{"compound": "HfAgZn₂", "space_group": "Fm-3m", "method": "GGA-PBEsol", "mean atomic volume [Å^3/atom]": 16}
{"compound": "C₁₈H₁₂AuS₁₂", "space_group": "P-1", "method": "rVV10", "D(E) averaged from about 0.4 eV below to about 0.4 eV above EF [states/eV per atom]": 0.128}
{"compound": "ordered AlP₀.₆₂₅As₀.₃₇₅", "space_group": "Amm2", "method": "GGA-PBEsol", "static k value": 11}
{"compound": "Mn₂Fe₅Co", "space_group": "P3m1", "method": "MEAM (force field)", "modulus of rigidity (Hill average) [GPa]": 46.88, "Young's modulus E in the Hill approximation [GPa]": 128.8, "elastic stiffness constant C11 [GPa]": 236.9, "elastic stiffness constant C12 [GPa]": 145.6, "elastic stiffness constant C13 [GPa]": 122.6, "elastic stiffness constant C33 [GPa]": 271.9}